DFT results

r2SCAN+rVV10 predicts that the reaction SiH4(g) → SiH3* + H* (dissociative adsorption) at two neighbouring atoms of a step's edge (bare C and bare C) on stepped 4H-SiC(0001) surface with bilayer steps, H-terminated except at the reaction site (periodic surface cell, 2.62 nm²) (remark: its electronic state is in doubt) has a Si-C distance at the transition state (a bond that the reaction forms) of 4.29 Å, a H-C distance at the transition state (a bond that the reaction forms) of 1.57 Å, a Si-H distance at the transition state (a bond that the reaction breaks) of 1.63 Å and a lower bound on the transition state's imaginary frequency of 904 cm-1.